First-principles data

According to r2SCAN ΔSCF on r2SCAN+rVV10 geometries, a Cl atom (in Cl3Mo; bonded to Mo, and to Si of the surface; one of 3 alike) of reacted MoCl5 (split into Cl3Mo (on Co and Si), Cl (on Co and Si) and Cl (on Si)) on clean CoSi2(111) surface with Si–Co–Si trilayer termination (coverage 0.91 × 10¹⁴ cm⁻²) (remark: its lab check passed, but had no case like this; other products may be lower) has a Cl 2p3/2 binding energy (referenced to the Fermi level, calibrated to one measured line) of 198.54 eV.
At the RPBE level, O solute atom at the [1-10]-axis Σ3 symmetric tilt CSL boundary on the (112) plane of bcc Mo (solute coverage of one atom per 0.73 nm²) (remark: only its sign in r2SCAN was checked against measurements) shows a ΔW_sep per solute atom (Rice-Wang), as-cleaved solute site, negative for embrittlement of -2.76 eV.
According to binary-encounter-Bethe (BEB) theory on Hartree-Fock orbitals with an ωB97M-V threshold, gaseous Ir(OAc) (name: (acetato)iridium) (remark: not checked against measurements; its ionization threshold is unsure; Hartree-Fock's electronic state may differ from DFT's; a ground state's spin is unsure) has a maximum total electron-impact ionization cross section of 13.4 Å² and an electron energy E_max at peak ionization cross section of 82 eV.
At the r2SCAN + Landauer transport level, the Σ59 (3 3 10)[1-10] symmetric tilt grain boundary in bcc W (remark: this method missed its lab check) shows an areal resistance of 1.49 fΩ m², a ⟨R⟩, average electron reflection probability of 56.3 % and a Landauer–Büttiker conductance per unit area of 0.3775 ×10¹⁵ S/m².